Calculated properties

formula & space group & system & theory & result \\
\hline
cubic TaGe & No. 198 & substitutional Si impurity at the Ge site (SiGe), substitution level 1/16 & r2SCAN+SOC & DOS near E$_{F}$ (about ±0.4 eV) 0.335 states/eV per atom \\
Pd2NiAu & P4/mmm & - & r2SCAN-L & DOS near E$_{F}$ (about ±0.4 eV) 0.886 states/eV per atom; spin polarization near the Fermi level -58.80 %; maximum atom-resolved spin moment 0.950 μ_B \\